Calculated properties

r²SCAN predicts that Na2ZnGe2S6 in Cc has a mean on-site interatomic force constant (IFC) for Na of 26 N/m, a mean on-site interatomic force constant (IFC) for Zn of 107 N/m, a mean on-site interatomic force constant (IFC) for Ge of 270 N/m and a mean on-site interatomic force constant (IFC) for S of 139 N/m.
r2SCAN+U predicts that SrCoP2O7 in P21/c (at 300 K) has an intragranular κ_lat along the a axis (grain size 100 nm) of 2.2 W/m-K, a b-axis lattice thermal conductivity of a single 100 nm grain of 2.0 W/m-K and a κL ∥ c (within one 100 nm grain) of 1.8 W/m-K.
r²SCAN gives Ca2Cu2ZrS5 in C2/m (at 300 K) a lattice thermal conductivity of 1.6 W/m-K, a κL (isotopically pure) of 1.6 W/m-K, a lattice thermal conductivity κL for 100 nm grains of 1.4 W/m-K, a phononic thermal diffusivity of 0.83 mm²/s, a CV/V of 1.97 MJ/(m³ K) and a heat-capacity-weighted mean anharmonic linewidth relative to frequency (%) of 4.7.
r²SCAN predicts that Al2AsP in P-4m2 has a cell volume per atom of 21.7 Å³ per atom.